Simulation summary

- SiH2(NEt2)2 adsorbed on Si0.5Ge0.5(100)-(2×1), with one H on each dimer atom, adsorbed as the whole molecule, 0.41 per square nanometre: ωB97M-V//r²SCAN+rVV10 (remark: not checked against measurements; one random arrangement of the alloy) binding energy to the surface (negative if bound) -0.76 eV
- WCl5 on a (2×2)-O overlayer at hcp hollows on Ru(0001), θ_O = 1/4 ML, adsorbed as the whole molecule, 0.99 per square nanometre: rev-vdW-DF2 (remark: not checked against measurements) binding energy to the surface (negative if bound) -3.39 eV